First-principles data

Within GLLB-SC, Mg<sub>2</sub>Cd<sub>2</sub>SSe<sub>3</sub> in Cm, monoclinic is found to have a directional harmonic mean hole mass ⟨1/m<sub>h</sub>*⟩⁻¹ of 0.474 m₀. Li<sub>2</sub>TaNbFe<sub>2</sub>Sn<sub>2</sub> in Pmn2<sub>1</sub>, orthorhombic (2 + 2 superlattice) was studied in HLE16 (remark: doubtful), where its directional harmonic mean hole mass ⟨1/m<sub>h</sub>*⟩⁻¹ equals 1.118 m₀.